DFT results

| Formula | Space group | Case | experimental value | Method | Remark | Vacuum work function [eV] |
|---|---|---|---|---|---|---|
| NaBi3(0001) | P6_3/mmc | 11.2 Å thick | - | PBE+D3(BJ) | - | 3.63 |
| CrSi2(110) | I4/mmm | 10.9 Å thick | CrSi2 (C40, P6222): work function = 3.9 eV | DFT (PBE) | doubtful | 4.22 |